Calculated properties

Compound & Space group & Case & Theory & Remark & Result \\
\hline
In5GaSe3S3 & Cm & sheet, 2 layers & r2SCAN+D3(BJ)-ATM & doubtful & directionally averaged hole effective mass (harmonic mean) 3.298 m_0 \\
ZnPS$_{3}$ & P-1 & 2D sheet, 2 ML & DFT-LDA & doubtful & directionally averaged hole effective mass (harmonic mean) 1.179 m_0 \\
Ga$_{4}$SiGeTe$_{2}$ & I-4 & - & TASK & - & directionally averaged hole effective mass (harmonic mean) 0.171 m_0 \\
CsTlO$_{2}$ & C2/m & - & DFT-LDA & doubtful & directionally averaged hole effective mass (harmonic mean) 1.506 m_0 \\
Cd$_{2}$Si$_{2}$AsP$_{3}$ & C2 & - & GGA-PBEsol & - & directionally averaged hole effective mass (harmonic mean) 0.224 m_0; G$_{VRH}$ 38.19 GPa; VRH-averaged elastic modulus E 98.58 GPa; frequency of the highest optical mode at Γ in the computed cell 472.9 cm^-1; enthalpy of mixing ΔH$_{mix}$ from the I-42d end members CdSiP$_{2}$ and CdSiAs$_{2}$ 3.175 meV/atom; ν (Hill average) 0.291 \\
B2CS & I-42d & - & GGA-PBEsol & - & directionally averaged hole effective mass (harmonic mean) 0.335 m_0; G$_{VRH}$ 218.0 GPa; VRH-averaged elastic modulus E 492.7 GPa; c$_{11}$ 461.4 GPa; c$_{12}$ 83.54 GPa \\
Al$_{2}$Si$_{2}$O$_{7}$ & C2/m & - & vdW-DF3-opt2 & doubtful & directionally averaged hole effective mass (harmonic mean) 2.359 m_0 \\
C$_{3}$N$_{2}$H$_{4}$I & C2/m & - & DFT-LDA & doubtful & directionally averaged hole effective mass (harmonic mean) 2.651 m_0 \\
Sc$_{4}$Si$_{3}$GeO$_{14}$ & P1 & - & HLE16 & - & directionally averaged hole effective mass (harmonic mean) 2.784 m_0 \\
Re$_{2}$S$_{3}$Se & P-1 & - & r2SCAN+D3(BJ) & - & directionally averaged hole effective mass (harmonic mean) 1.177 m_0 \\
CsRbPtC$_{2}$ & P3m1 & - & HLE17 & doubtful & directionally averaged hole effective mass (harmonic mean) 0.646 m_0 \\
SrCaI4 & P2/m & sheet, 1 layer & rVV10 & - & directionally averaged hole effective mass (harmonic mean) 0.613 m_0 \\